DFT results

tetragonal CsMnAs [P4/nmm, No. 129]
functional: LDA
maximum local spin moment: 3.153 μ_B

triclinic Ca3MgHg4As4 [P1, No. 1]
functional: PBEsol
formation energy: -0.57 eV/atom

(11-20) trigonal MgZn3S3Se surface [P3m1, No. 156], 7.8 Å thick film
functional: HSE06
E_vac − E_CBM: 3.11 eV

(110) cubic ZrRhAs surface [F-43m, No. 216], 10.7 Å thick film
functional: PBEsol
γ_surf: 1.90 J/m²